compound & symmetry & functional & calculated direct band gap [eV] & median energy of optical transitions [eV] \\
\hline
Al$_{4}$As$_{4}$GaInP$_{2}$ & Cm, no. 8 & B3PW91 & 2.404 & 5.609 \\